Calculated properties

- excess nitrogen atom in a-W2N, no ZPVE, mean of per-cell values: RPBE on rescaled r2SCAN geometries (remark: not checked against measurements; the glass itself settled at a site, which makes this unsure; a learned potential made the glass) ΔE_sol per atom from N2(g) at the lowest-energy site -0.88 eV
- an extra H atom in amorphous Mo2C, in one cell, at the most stable site, with nearby atoms Mo 1.81, Mo 1.88, Mo 2.00 Å away, without zero-point energy: DFT-r2SCAN (remark: not checked against measurements; a learned potential made the glass) ΔE_sol per atom from H2(g) at the lowest-energy site -0.12 eV
- excess oxygen atom in a-W36Si14N50, no ZPVE, mean of per-cell values: RPBE on rescaled r2SCAN geometries (remark: not checked against measurements; a learned potential made the glass) solution energy per atom at the most stable site relative to triplet O2 gas -3.43 eV
- excess hydrogen atom in a-Ti60Ni40, energetically most favourable site in one cell, with titanium neighbours 1.89, 1.90, 1.90 and 1.94 Å away, ZPVE omitted: PBEsol on rescaled r2SCAN geometries (remark: the same calculation in r2SCAN missed its lab check on diffusion barriers; a learned potential made the glass) ΔE_sol per atom from H2(g) at the lowest-energy site -0.92 eV